First-principles data

Task: estimate the r2SCAN ΔSCF result for an O atom (of a hydroxyl; neighbours Ga at 1.86 Å (which has 4 O), Ga at 1.91 Å (4 O); H at 1.046 Å; 1.05 Å from the defect) at an O vacancy holding two H (charge +2; as one H on metal and a hydroxyl; the missing O was bonded to 1 In, 1 Ga and 1 Zn; nearest metals Zn at 1.9 Å, Ga at 2.0 Å, In at 2.5 Å, Ga at 2.7 Å and Ga at 3.1 Å) in InGaZnO4 (amorphous) (remark: a learned potential made the glass; without the cell's charged background, about 0.2 eV higher per unit of positive charge).
Answer: core-level O 1s binding-energy shift (relative to its element's mean in the defect-free film) 1.89 eV